* MgHg2Se3 (Imm2), (100) surface, 10.8 Å film: HSEsol calculated bandgap energy 1.72 eV